Simulation summary

1. elementary step *Al(N(CH3)3) → *Al + *N(CH3)3 on the Al termination of RuAl(100): rev-vdW-DF2 (remark: this method missed its lab check; only an estimate, as no saddle converged) E_a from the adsorbed reactant 0.20 eV
2. amorphous SiO2 surface bearing 4.1 OH groups per nm², reaction [C4H10O3P]* + Mo(CO)6 → [C4H10O3P]Mo(CO)5* + CO at a full inhibitor layer of butylphosphonic acid (bound by BuPO3H2 + OH* → PC4H10O3* + H2O; 3.4 per nm²), less one molecule per cell,, 1.45 nm² cell: rev-vdW-DF2//r2SCAN+rVV10 (remark: not checked against measurements; one patch of a glass that a learned potential made; the slab has a lower form) energy of the adsorbed products relative to the separated reactants 0.03 eV